Calculated properties

(010)-oriented Mn2CoSn3 surface (space group #65), top layer Sn, then 2 Mn and, on the other side, top layer CoSn, then Sn; DFT-r2SCAN; mean specific surface energy: 1.00 J m-2; average of the principal surface stresses (mean of both faces, tension positive): 0.4 N/m
(101)-oriented Sr2NiPt3Al4 surface (space group #115), top layer a half-occupied layer of Sr, then PtAl and, on the other side, top layer a half-occupied layer of Sr, then NiAl; DFT-r2SCAN; mean specific surface energy: 1.17 J m-2; average of the principal surface stresses (mean of both faces, tension positive): 1.4 N/m
(131)-oriented Y3Mg2Au3In surface (space group #38), top layer a half-occupied layer of MgAu, then Y and, on the other side, top layer a half-occupied layer of MgAu, then 2 Au; DFT-r2SCAN; mean specific surface energy: 1.15 J m-2; average of the principal surface stresses (mean of both faces, tension positive): 0.7 N/m
(10-1)-oriented AgMgSn2Te4 surface (space group #10), top layer Te, then AgSn and, on the other side, top layer MgSnTe2, then Te; r2SCAN+rVV10; mean specific surface energy: 0.40 J m-2; average of the principal surface stresses (mean of both faces, tension positive): 0.8 N/m